Simulation summary

Crystal  System  Method  Remark  Bulk-referenced electron affinity (positive polarization face) [eV]  EA (bulk band edge, negative polar face) [eV]
a free-standing (101) film of 8 cation layers cut from polar orthorhombic (Pca21) ZrO2  polar axis c, with 1 × (O replaced by NH) on each face per 37 Å² cell  r²SCAN+rVV10  not checked against measurements; it may have no barrier to the lower form; sensitive to the arrangement of H; only metastable; the k-mesh can miss a band edge  1.05  3.32